Calculated properties

Task: estimate the PET-OMAD-S (machine-learned potential) result for a sheet of Si.
Answer: lowest zone-centre optic mode frequency (negative when imaginary) -46.27 cm-1

Task: estimate the DFT-LDA result for 2H-germanium.
Answer: lowest zone-centre optic mode frequency (negative when imaginary) 47.15 cm-1

Task: estimate the Stillinger-Weber (force field) result for Cd₂SeTe [P4̄m2].
Answer: lowest zone-centre optic mode frequency (negative when imaginary) 88.55 cm-1

Q: What does DFT-LDA give for boron monoarsenide (BAs) [P6̄m2]?
A: The lowest zone-centre optic mode frequency (negative when imaginary) is 27.98 cm-1.

Q: What does SevenNet-0 (machine-learned potential) give for Nb₃HfO₈ [C222] (remark: doubtful: it relaxed to a cell whose proportions differ from the given one's by over 8%)?
A: The lowest zone-centre optic mode frequency (negative when imaginary) is -112.4 cm-1.

Task: estimate the SevenNet-l3i5 (machine-learned potential) result for PbAl₂ZrO₆ [I4̄2m].
Answer: lowest zone-centre optic mode frequency (negative when imaginary) -209.4 cm-1

Task: estimate the DFT (PBEsol) result for InGa3P4 [P-4m2].
Answer: lowest zone-centre optic mode frequency (negative when imaginary) 67.44 cm-1

Q: What does DFT (PBE) give for Na2AgInP2 [P-4m2]?
A: The lowest zone-centre optic mode frequency (negative when imaginary) is 41.07 cm-1.

Q: What does MACE-MPA-0 (machine-learned potential) give for Li2TaAsO6 [P4/m]?
A: The lowest zone-centre optic mode frequency (negative when imaginary) is -216.6 cm-1.

As measured, unstrained MgS (B1, Fm-3m) has a refractive index of 2.271 (at 589 nm). As measured, unstrained MgS (rock-salt, Fm-3m) has an electronic permittivity of 5.11.
Task: estimate the DFT (PBEsol) result for magnesium sulphide (MgS) [P6₃mc] (biaxially strained by +2% in the (0001) plane, cell otherwise fixed).
Answer: lowest zone-centre optic mode frequency (negative when imaginary) 35.95 cm-1, mean clamped-ion dielectric constant 4.140, n_∞ (orientational average) 2.035 and optical anisotropy Δn (n_e − n_o) 0.003

Q: What does DFT (PBEsol) give for IrRhAl₂ [P4/mmm]?
A: The lowest zone-centre optic mode frequency (negative when imaginary) is 137.6 cm-1.

Q: What does MACE-MPA-0 (machine-learned potential) give for V₃InO₆ [R3] (remark: doubtful)?
A: The lowest zone-centre optic mode frequency (negative when imaginary) is 39.37 cm-1.

Task: estimate the DFT (PBEsol) result for a sheet of TaSe2 (+1% biaxial strain in its plane).
Answer: lowest zone-centre optic mode frequency (negative when imaginary) 132.7 cm-1

Q: What does DFT (PBEsol) give for TiSiC₂ [P6₃mc]?
A: The lowest zone-centre optic mode frequency (negative when imaginary) is 76.00 cm-1.

Q: What does PBE+D3(BJ) give for Sb2Te3 [R-3m] (-4.5% biaxial strain in the (0001) plane)?
A: The lowest zone-centre optic mode frequency (negative when imaginary) is 50.84 cm-1.

Q: What does PET-OMat-S (machine-learned potential) give for Fe2CoNi2 [I4mm]?
A: The lowest zone-centre optic mode frequency (negative when imaginary) is 157.9 cm-1.

Task: estimate the EAM (force field) result for NiAl [R-3m] (+1.6% biaxial strain in the (0001) plane).
Answer: lowest zone-centre optic mode frequency (negative when imaginary) 195.4 cm-1

Task: estimate the DFT (PBEsol) result for AgCu₂Al [Fm3̄m].
Answer: lowest zone-centre optic mode frequency (negative when imaginary) 148.4 cm-1

Task: estimate the rigid-ion Morse (force field) result for ZnO [P42/mnm].
Answer: lowest zone-centre optic mode frequency (negative when imaginary) 58.29 cm-1

Q: What does PET-OMat-S (machine-learned potential) give for B2 NiMn [Pm-3m] (+1% biaxial strain in the (001) plane)?
A: The lowest zone-centre optic mode frequency (negative when imaginary) is 238.3 cm-1.

Q: What does MACE-MPA-0 (machine-learned potential) give for Ca3LaTaAl3O12 [Amm2]?
A: The lowest zone-centre optic mode frequency (negative when imaginary) is -129.5 cm-1.

Task: estimate the DFT (PBE) result for Ta₂MoLi [Fm3̄m] (lattice parameters set to Ta₂MoZn values).
Answer: lowest zone-centre optic mode frequency (negative when imaginary) 98.05 cm-1

Q: What does DFT (PBEsol) give for Sr₂ZrSnO₆ [I4/m] ([001] axis strained uniaxially by -0.8%)?
A: The lowest zone-centre optic mode frequency (negative when imaginary) is -88.81 cm-1, the mean clamped-ion dielectric constant is 4.357, the n_∞ (orientational average) is 2.087 and the optical anisotropy Δn (n_e − n_o) is 0.033.

Task: estimate the r2SCAN meta-GGA result for a sheet of titanium(IV) selenide (TiSe₂) (remark: doubtful).
Answer: lowest zone-centre optic mode frequency (negative when imaginary) 128.1 cm-1

Task: estimate the MACE-MPA-0 (machine-learned potential) result for NiAg [Cmmm].
Answer: lowest zone-centre optic mode frequency (negative when imaginary) -58.19 cm-1

Task: estimate the PET-OMat-S (machine-learned potential) result for Cu6InBi [Pmm2].
Answer: lowest zone-centre optic mode frequency (negative when imaginary) 66.60 cm-1

Task: estimate the SevenNet-l3i5 (machine-learned potential) result for IrPdNi2Si4 [Pm].
Answer: lowest zone-centre optic mode frequency (negative when imaginary) 74.20 cm-1

Q: What does SevenNet-l3i5 (machine-learned potential) give for LiScNbS4 [P2/m]?
A: The lowest zone-centre optic mode frequency (negative when imaginary) is 69.50 cm-1.

Q: What does GFN1-xTB (tight binding) give for RuNi₃Si₈ [Cmmm]?
A: The lowest zone-centre optic mode frequency (negative when imaginary) is -99.62 cm-1.

Task: estimate the PET-OMAD-S (machine-learned potential) result for LaRu₃SiSb [P6̄m2].
Answer: lowest zone-centre optic mode frequency (negative when imaginary) 50.63 cm-1

Task: estimate the DFT-LDA result for CuBiSbCl [P3m1].
Answer: lowest zone-centre optic mode frequency (negative when imaginary) 26.58 cm-1

Task: estimate the MACE-MPA-0 (machine-learned potential) result for Zr2RhAuSn2 [R3m].
Answer: lowest zone-centre optic mode frequency (negative when imaginary) 68.68 cm-1